Simulation summary

DFT (PBE) run on PdBe₅ [Cm], V_Be (q = 0) defect (site 3 of 3), Pd-rich chemical potentials, 36 atoms per supercell, biaxial ε∥ = -0.5% in (110) finished: E_form = 1.16 eV
PBE0@PBE run on Ta2O5 [Cmmm], (010) surface, 13.1 Å film finished: theoretical band gap = 3.46 eV [expt.: Ta2O5 (phase not stated): band gap 4.0 eV (n-type)]
DFT (PBEsol) run on Pt₂Sn₂Se₇S, two-dimensional (2D) nanosheet finished: avg. NN distance rNN = 2.502 Å, height difference Δz between the highest and lowest atoms = 3.027 Å, lattice constant a = 7.463 Å, unit-cell parameter b = 12.89 Å, S–neighbour distance averaged over the 3 closest atoms = 2.461 Å, Se–neighbour distance averaged over the 3 closest atoms = 2.604 Å
DFT (PBEsol) run on PtIrGeSi [P2₁/m] finished: smallest interatomic separation = 2.379 Å